Crystal, Symmetry, System, Method, Result
BaCu2O3, Cmmm, under biaxial strain of +0.5% in the (001) plane, r²SCAN, average DOS within approximately ±0.2 eV of the Fermi level 0.297 states/eV per atom; strain energy E_s 0.616 meV atom⁻¹; average of the two in-plane principal stresses (tension taken as positive) 1.577 GPa
Co4Ag3, I4/mmm, -, PBEsol, average DOS within approximately ±0.2 eV of the Fermi level 0.743 states/eV per atom; spin polarization near the Fermi level -59.50 %; largest local magnetic moment (spin contribution) 1.698 μ_B
Zr4BN3, Pm-3m, external pressure of 6 GPa, LDA, average DOS within approximately ±0.2 eV of the Fermi level 0.316 states/eV per atom
Mg4Ni3In, P4/mmm, -, SCAN+rVV10, average DOS within approximately ±0.2 eV of the Fermi level 0.451 states/eV per atom
IrNiCuAl2, P3m1, external pressure of 3 GPa, LDA, average DOS within approximately ±0.2 eV of the Fermi level 0.448 states/eV per atom
D019 MoCo3, -, under biaxial strain of -0.5% in the (0001) plane, PBEsol, average DOS within approximately ±0.2 eV of the Fermi level 0.842 states/eV per atom; spin polarization near the Fermi level 1.47 %; largest local magnetic moment (spin contribution) 0.312 μ_B; strain energy E_s 1.094 meV atom⁻¹; average of the two in-plane principal stresses (tension taken as positive) -3.049 GPa
BaCa2Sn, Cmcm, "+1.6% biaxial strain in the (001) plane, other dimensions held", AM05, average DOS within approximately ±0.2 eV of the Fermi level 0.585 states/eV per atom; strain energy E_s 3.540 meV atom⁻¹; average of the two in-plane principal stresses (tension taken as positive) 0.915 GPa
Fe7TlN2, P4/mmm, -, SCAN, average DOS within approximately ±0.2 eV of the Fermi level 0.520 states/eV per atom; spin polarization near the Fermi level -80.67 %; largest local magnetic moment (spin contribution) 2.872 μ_B
SbBSe, R-3m, under biaxial strain of +3% in the (0001) plane, HSE06, average DOS within approximately ±0.2 eV of the Fermi level 0.110 states/eV per atom
V7Ru, I4/mmm, -1.5% [001] uniaxial strain, r²SCAN, average DOS within approximately ±0.2 eV of the Fermi level 1.058 states/eV per atom; strain energy E_s 2.104 meV atom⁻¹; uniaxial tensile stress (negative in compression) -3.448 GPa
MoRu2Al6, Fmmm, under biaxial strain of -0.5% in the (001) plane, PBEsol, average DOS within approximately ±0.2 eV of the Fermi level 0.688 states/eV per atom; strain energy E_s 0.678 meV atom⁻¹; average of the two in-plane principal stresses (tension taken as positive) -1.556 GPa
TaSn2S2Se4, C2/m, +2.25% shear strain between [010] and [100], r²SCAN+D3(BJ), average DOS within approximately ±0.2 eV of the Fermi level 0.184 states/eV per atom; strain energy E_s 0.802 meV atom⁻¹; stress in shear 0.468 GPa
Sn3S3Se2Te, P3m1, -, MS1, average DOS within approximately ±0.2 eV of the Fermi level 0.160 states/eV per atom
Ti7InN2, Fm-3m, -, AM05, average DOS within approximately ±0.2 eV of the Fermi level 1.046 states/eV per atom
ZrTeS2, Pm, under biaxial strain of +1% in the (001) plane, rev-vdW-DF2, average DOS within approximately ±0.2 eV of the Fermi level 0.181 states/eV per atom; strain energy E_s 1.730 meV atom⁻¹; average of the two in-plane principal stresses (tension taken as positive) 1.127 GPa
Ir2Cu5, R-3m, on the lattice of Co2Cu5, r²SCAN, average DOS within approximately ±0.2 eV of the Fermi level 0.465 states/eV per atom